[PBE0-D3(BJ)//ωB97X-D3(BJ)] pre-reaction complex of the gas-phase protolysis Ga(CH₃)F₂ + HF → GaF₃ + CH₄, spin multiplicity 1 (remark: not checked against measurements): enthalpy change from the free reactants at 298 K = -44.8 kJ mol⁻¹
[PBE0-D3(BJ)//ωB97X-D3(BJ)] reactant complex of the gas-phase protolysis TaH3Cp2 + HBr → TaH2Cp2Br + H2, spin multiplicity 1 (remark: not checked against measurements): enthalpy change from the free reactants at 298 K = -37.6 kJ mol⁻¹
[PW6B95-D3(BJ)//ωB97X-D3(BJ)] reactant complex of the gas-phase abstraction Cu(P(CH3)3)Cp + H → Cu(P(CH2)(CH3)2)Cp + H2, S = 1/2 (remark: not checked against measurements): enthalpy change from the free reactants at 298 K = -94.8 kJ mol⁻¹
[r2SCAN-D4//ωB97X-D3(BJ)] reactant complex of the gas-phase oxidative addition Rh(EtCp) + HBr → RhH(EtCp)Br, 2S+1 = 3 (remark: not checked against measurements): enthalpy change from the free reactants at 298 K = -77.4 kJ mol⁻¹
[PW6B95-D3(BJ)//ωB97X-D3(BJ)] product complex of the gas-phase protolysis Ni(CH2CHCH2)Cp + HBr → Ni(CH2CHCH2)Br + CpH, spin multiplicity 1 (remark: not checked against measurements): enthalpy change from the free reactants at 298 K = -48.4 kJ mol⁻¹
[ωB97M-V//ωB97X-D3(BJ)] reactant adduct of the vapor-phase abstraction step Hf(CH₃O)₄ + F → Hf(CH₃O)₃(HCHO) + HF, S = 1/2 (remark: not checked against measurements): enthalpy change from the free reactants at 298 K = -226.3 kJ mol⁻¹
[r2SCAN-D4//ωB97X-D3(BJ)] reactant complex of the gas-phase abstraction Rh(EtCp)(CO)2 + F → Rh(cyclo[C(CHCH3)CHCHCHCH])(CO)2 + HF, S = 1/2 (remark: not checked against measurements): enthalpy change from the free reactants at 298 K = -201.1 kJ mol⁻¹
[ωB97M-V//ωB97X-D3(BJ)] the reactant complex of the gas-phase abstraction Si(CH3)3(N(CH3)2) + Br → Si(CH2)(CH3)2(N(CH3)2) + HBr, doublet (remark: not checked against measurements): enthalpy change from the free reactants at 298 K = -61.7 kJ mol⁻¹
[r2SCAN-D4//ωB97X-D3(BJ)] intermediate of the gas-phase reaction RuCp2 + Si(NH2)(OSiH3)3 → Ru(NH2)Cp + Si(OSiH3)3(cyclo[CHCHCHCHCH]), singlet, with both the old and the new bonds; second reactant: a molecular model of an amino group on oxide; surface modeled: silicon oxynitride (remark: not checked against measurements): enthalpy change from the free reactants at 298 K = 153.8 kJ mol⁻¹
[ωB97M-V//ωB97X-D3(BJ)] Ga(C₂H₅)₃···NH₂ pre-reaction complex for gas-phase abstraction leading to Ga(C₂H₄)(C₂H₅)₂ + NH₃, S = 1/2 (remark: not checked against measurements): enthalpy change from the free reactants at 298 K = -121.1 kJ mol⁻¹
[PBE0-D3(BJ)//ωB97X-D3(BJ)] reactant complex of the gas-phase insertion MoHCp(CO)3 + SiH2 → Mo(SiH3)Cp(CO)3, spin multiplicity 1 (remark: not checked against measurements): enthalpy change from the free reactants at 298 K = -74.3 kJ mol⁻¹
[PBE0-D3(BJ)//ωB97X-D3(BJ)] the reactant complex of the gas-phase protolysis Hf(N(CH3)2)4 + CH3OH → Hf(N(CH3)2)3(CH3O) + HN(CH3)2, singlet (remark: not checked against measurements): enthalpy change from the free reactants at 298 K = -39.4 kJ mol⁻¹